DFT results

crystal, symmetry, system, method, theoretical min. direct gap [eV]
tetragonal SiGeO4, "I41md, no. 109", -2% uniaxial strain parallel to [001], HSE06@PBE, 5.265